GGA-PBEsol gives Cl_i at the pure edge dislocation, b = (1/2)⟨111⟩, in Mo in Im-3m (dislocation with b = 1/2⟨111⟩ lying along ⟨112⟩ in the (110) slip plane, defect–image distance 7.7 Å along the line) a Cl nearest-neighbour distance in bulk of 2.16 angstrom and a Löwdin partial charge of Cl in bulk material of 0.50 e.